We ran r2SCAN meta-GGA on YNi3Au2 (P6/mmm) (on the lattice of YNi3Cu2) (remark: without LO-TO splitting) and found that its highest phonon wavenumber at q = 0 (without LO–TO splitting) is 380 cm⁻¹.

We ran r2SCAN meta-GGA on CdV2Te4 (C2/m) (remark: without LO-TO splitting) and found that its highest phonon wavenumber at q = 0 (without LO–TO splitting) is 247 cm⁻¹.

We ran SevenNet-0 (machine-learned potential) on Sc$_3$AsS$_2$ (Immm, #71) (remark: without LO-TO splitting) and found that its highest phonon wavenumber at q = 0 (without LO–TO splitting) is 242 cm⁻¹.

When Hf$_2$MoAg intermetallic (P4/mmm, #123) is calculated with r2SCAN meta-GGA (remark: without LO-TO splitting), the highest phonon wavenumber at q = 0 (without LO–TO splitting) is 202 cm⁻¹.

When NaZr2BiTe2 (R-3m) (at 3 GPa) is calculated with GGA-PBEsol (remark: without LO-TO splitting), the highest phonon wavenumber at q = 0 (without LO–TO splitting) is 208 cm⁻¹.

When InGa3SbAs3 (Pm) is calculated with GFN1-xTB (tight binding) (remark: without LO-TO splitting), the highest phonon wavenumber at q = 0 (without LO–TO splitting) is 248 cm⁻¹.

We ran GGA-PBEsol on spinel In$_2$CdO$_4$ (Fd-3m, #227) (-2% biaxial strain in the (110) plane) (remark: without LO-TO splitting) and found that its highest phonon wavenumber at q = 0 (without LO–TO splitting) is 598 cm⁻¹.

When Ta2Pd (I4/mmm) is calculated with GGA-PBEsol (remark: without LO-TO splitting), the highest phonon wavenumber at q = 0 (without LO–TO splitting) is 173 cm⁻¹.

When ordered InAs$_{0.25}$P$_{0.25}$Sb$_{0.5}$ (I-4, #82) (+2% uniaxial strain along [001], other dimensions held) is calculated with r2SCAN meta-GGA (remark: without LO-TO splitting), the highest phonon wavenumber at q = 0 (without LO–TO splitting) is 291 cm⁻¹.

When CrP (Cmcm) is calculated with SevenNet-l3i5 (machine-learned potential) (remark: without LO-TO splitting), the highest phonon wavenumber at q = 0 (without LO–TO splitting) is 383 cm⁻¹.

When Ar (Pm-3n, #223) is calculated with HSE06+D3 (remark: without LO-TO splitting), the highest phonon wavenumber at q = 0 (without LO–TO splitting) is 87 cm⁻¹.

When MgRbSbBr$_6$ (P312, #149) is calculated with GGA-PBEsol (remark: without LO-TO splitting), the highest phonon wavenumber at q = 0 (without LO–TO splitting) is 249 cm⁻¹.